Simulation summary

Task: estimate the r²SCAN result for Cu2HgGeTeS3 (space group Cm).
Answer: rms displacement at 298 K (Cu, a) 0.132 Å, rms displacement at 298 K (Cu, b) 0.133 Å, rms displacement at 298 K (Cu, c) 0.134 Å, rms displacement at 298 K (Hg, a) 0.129 Å, rms displacement at 298 K (Hg, b) 0.173 Å and rms displacement at 298 K (Hg, c) 0.140 Å

Task: estimate the r2SCAN+U result for Ba2CaCuCr2F14 (space group C2/c).
Answer: rms displacement at 298 K (Cu, a) 0.097 Å, rms displacement at 298 K (Cu, b) 0.089 Å, rms displacement at 298 K (Cu, c) 0.082 Å, rms displacement at 298 K (Cr, a) 0.083 Å, rms displacement at 298 K (Cr, b) 0.078 Å and rms displacement at 298 K (Cr, c) 0.082 Å

Task: estimate the r2SCAN+U result for Ca6Ni5O15 (space group P21).
Answer: rms displacement at 298 K (O, a) 0.086 Å, rms displacement at 298 K (O, b) 0.086 Å and rms displacement at 298 K (O, c) 0.084 Å

Q: What does r2SCAN+rVV10 give for monoclinic RhSbSe4 (space group C2/m, no. 12)?
A: The rms displacement at 298 K (Se, a) is 0.092 Å, the rms displacement at 298 K (Se, b) is 0.084 Å and the rms displacement at 298 K (Se, c) is 0.085 Å.

Q: What does r²SCAN give for orthorhombic Cr2BaS4 (space group Pmmn, no. 59)?
A: The rms displacement at 298 K (S, a) is 0.086 Å, the rms displacement at 298 K (S, b) is 0.090 Å and the rms displacement at 298 K (S, c) is 0.083 Å.

Task: estimate the r²SCAN result for orthorhombic PtPdS2 (space group Pmmm, no. 47).
Answer: rms displacement at 298 K (S, a) 0.087 Å, rms displacement at 298 K (S, b) 0.081 Å and rms displacement at 298 K (S, c) 0.070 Å

Q: What does r²SCAN give for CdPdF6 (space group R-3)?
A: The rms displacement at 298 K (Cd, c) is 0.113 Å, the rms displacement at 298 K (Cd, perpendicular to c) is 0.129 Å, the rms displacement at 298 K (Pd, c) is 0.096 Å, the rms displacement at 298 K (Pd, perpendicular to c) is 0.111 Å, the rms displacement at 298 K (F, c) is 0.148 Å and the rms displacement at 298 K (F, perpendicular to c) is 0.146 Å.

Task: estimate the r²SCAN result for tetragonal Mo2SrBaO8 (space group I-4m2, no. 119).
Answer: rms displacement at 298 K (O, c) 0.125 Å and rms displacement at 298 K (O, perpendicular to c) 0.161 Å

Task: estimate the r²SCAN result for orthorhombic Ca3P4 (space group Fdd2, no. 43).
Answer: rms displacement at 298 K (Ca, a) 0.098 Å, rms displacement at 298 K (Ca, b) 0.096 Å, rms displacement at 298 K (Ca, c) 0.097 Å, rms displacement at 298 K (P, a) 0.095 Å, rms displacement at 298 K (P, b) 0.092 Å and rms displacement at 298 K (P, c) 0.090 Å

Q: What does r²SCAN give for orthorhombic V2Mg3O8 (space group Cmce, no. 64)?
A: The rms displacement at 298 K (O, a) is 0.078 Å, the rms displacement at 298 K (O, b) is 0.079 Å and the rms displacement at 298 K (O, c) is 0.078 Å.

Q: What does r²SCAN give for hexagonal VLaGe3 (space group P63/mmc, no. 194)?
A: The rms displacement at 298 K (La, c) is 0.079 Å, the rms displacement at 298 K (La, perpendicular to c) is 0.080 Å, the rms displacement at 298 K (V, c) is 0.075 Å, the rms displacement at 298 K (V, perpendicular to c) is 0.069 Å, the rms displacement at 298 K (Ge, c) is 0.084 Å and the rms displacement at 298 K (Ge, perpendicular to c) is 0.072 Å.

Q: What does r2SCAN+rVV10 give for monoclinic Sr2SiTe2Se2 (space group P21/m, no. 11)?
A: The rms displacement at 298 K (Te, a) is 0.119 Å, the rms displacement at 298 K (Te, b) is 0.179 Å, the rms displacement at 298 K (Te, c) is 0.108 Å, the rms displacement at 298 K (Se, a) is 0.120 Å, the rms displacement at 298 K (Se, b) is 0.101 Å and the rms displacement at 298 K (Se, c) is 0.121 Å.

Q: What does r2SCAN+rVV10 give for monoclinic InTeI (space group P21/c, no. 14)?
A: The rms displacement at 298 K (In, a) is 0.194 Å, the rms displacement at 298 K (In, b) is 0.139 Å, the rms displacement at 298 K (In, c) is 0.144 Å, the rms displacement at 298 K (Te, a) is 0.166 Å, the rms displacement at 298 K (Te, b) is 0.150 Å and the rms displacement at 298 K (Te, c) is 0.142 Å.

Q: What does r2SCAN+rVV10 give for monoclinic In3Sc2YSe6 (space group C2/m, no. 12)?
A: The rms displacement at 298 K (Y, a) is 0.093 Å, the rms displacement at 298 K (Y, b) is 0.096 Å, the rms displacement at 298 K (Y, c) is 0.116 Å, the rms displacement at 298 K (Sc, a) is 0.096 Å, the rms displacement at 298 K (Sc, b) is 0.097 Å and the rms displacement at 298 K (Sc, c) is 0.112 Å.

Task: estimate the r²SCAN result for olivine-type InLiSiO4.
Answer: rms displacement at 298 K (Si, a) 0.063 Å, rms displacement at 298 K (Si, b) 0.067 Å, rms displacement at 298 K (Si, c) 0.062 Å, rms displacement at 298 K (O, a) 0.080 Å, rms displacement at 298 K (O, b) 0.085 Å and rms displacement at 298 K (O, c) 0.077 Å

Q: What does r²SCAN give for BaSr3Ge2 (space group Pmc21)?
A: The rms displacement at 298 K (Ge, a) is 0.122 Å, the rms displacement at 298 K (Ge, b) is 0.118 Å and the rms displacement at 298 K (Ge, c) is 0.126 Å.